Computed values

SrIn2N2 (P63/mmc, #194), neutral vacancy on the In sublattice (VIn), supercell of 40 atoms; DD-RSH-CAM (remark: doubtful: the moment doesn't fit the electron count, so bands are partly filled on this k-mesh); computed widest gap near the Fermi level: 0.261 eV; computed gap between filled and empty levels: 0.000 eV; net spin moment of the cell: 1.5 μB; largest spin moment on one atom: 0.475 μB
ordered Hf1.5Zr0.5O (C2/m, #12); r2SCAN+rVV10; formation energy: -1.96 eV per atom
RhCu5 (C2/m, #12); PBEsol; density of states within about 0.2 eV of the Fermi level: 0.518 states/eV per atom; shear modulus (Hill average): 59.13 GPa; Young's modulus (Hill average): 160.3 GPa; Poisson's ratio (Hill average): 0.356; longitudinal speed of sound in a polycrystal: 5.170 km/s; transverse speed of sound in a polycrystal: 2.446 km/s
PtNiCuRu (Imm2, #44); MACE-MPA-0 (machine-learned potential); transverse speed of sound in a polycrystal: 2.431 km/s; elastic Debye temperature: 343.8 K
Hf3IrAu2Al3(10-10) (P-62m, #189), 11.6 Å thick film; SG4; density of states within about 0.2 eV of the Fermi level: 0.514 states/eV per atom
HfZr4CN4 (Imm2), (010) surface, 6.8 Å film; HSE03; computed band gap: 0.00 eV
Zr2Zn3Al3 (Pmmm), neutral Zn-on-Zr antisite, 32-atom cell, from the pure elements; PBEsol; formation energy: 3.07 eV
ordered AlP0.4As0.4Sb0.2 (R3m, #160), substitutional Bi impurity at the P site (BiP) (site 1 of 2), 1 in every 8 substituted; r²SCAN; lattice constant a: 4.057 Å; lattice constant c: 49.74 Å; mean distance from the doped site to its 4 nearest neighbours: 2.653 Å; change in volume per atom: 2.218 %
NbNi5 (F-43m, #216); PBEsol; Poisson's ratio (Hill average): 0.291
Sc4Ir3Ag (R-3m), (11-20) surface, 6.8 Å film; r²SCAN; mean distance to the nearest neighbour: 2.708 Å; distance between the film's outermost nuclei: 4.793 Å; shortest distance between two atoms: 2.610 Å
NiWO4 (P2/c, #13), substitutional As impurity at the W site (AsW), 12.5% As doping; r2SCAN+rVV10 (remark: not the ground state); net spin moment of the cell: 17 μB; largest spin moment on one atom: 1.742 μB
HfZr5TiN7 (Cm, #8), substitutional P impurity at the N site (PN) (site 2 of 7), 1 in every 21 substituted; MACE-MPA-0 (machine-learned potential); substitution energy: 1.62 eV
CuHgF5 (C2/m, #12), substitutional Al impurity at the Hg site (AlHg), 1 in every 4 substituted; HSE06; computed gap between filled and empty levels: 1.973 eV; net spin moment of the cell: 1 μB; largest spin moment on one atom: 1.299 μB
Y2Sb4O8BrCl (I4/mmm); TPSS; volume: 15.9 Å³ per atom
HgGa2Se2 (C2/m, #12); r²SCAN; shear modulus (Hill average): 11.20 GPa; Young's modulus (Hill average): 28.36 GPa; Poisson's ratio (Hill average): 0.266; longitudinal speed of sound in a polycrystal: 2.424 km/s; transverse speed of sound in a polycrystal: 1.369 km/s; elastic Debye temperature: 149.9 K
V6RuPd (Pm-3), neutral Pd vacancy, 32-atom cell, from the pure elements; PET-OMat-S (machine-learned potential); formation energy: 3.44 eV
SrMgAl3 (I-4m2, #119), neutral vacancy on the Sr sublattice (VSr), relative to the pure elements, supercell of 45 atoms; r2SCAN-L (remark: doubtful: it includes the strain energy of another functional's geometry); formation energy: 2.92 eV
BaLa2SnO6(001) (P21/c, #14), 17.4 Å thick film; SevenNet-0 (machine-learned potential); surface energy: 0.97 J/m²
Y2RuNi (P4/mmm), La substituting for Y, 1 in 16; r²SCAN; density of states within about 0.4 eV of the Fermi level: 0.450 states/eV per atom
ordered CaTa1.5Nb0.5Ru3 (I4mm, #107); PBEsol; bulk modulus: 152 GPa
Sc3S2 (R-3c), (0001) surface, 5.8 Å film; r2SCAN+D3(BJ); surface energy: 1.47 J/m²
Al2TaNbO8 (C2), neutral O vacancy (site 2 of 4), 24-atom cell, from the pure elements; LDA (remark: doubtful: it includes the strain energy of another functional's geometry); formation energy: 6.10 eV
CaAl2Te4 (P4/nbm), (100) surface, 4.0 Å film; HSE06; ionization energy: 6.00 eV
FeCoNi3(11-20) (R3m, #160), 8.6 Å thick film; r²SCAN; work function: 4.31 eV